Simulation summary

At the DFT (r2SCAN) level, tetragonal CoRh<sub>4</sub>Ir<sub>4</sub> (I4/mmm, tetragonal) shows a formation energy of 0.0 eV per atom.

At the r2SCAN+rVV10 level, Cs4Tc6S13 (C2/c) shows a formation energy of -1.0 eV per atom.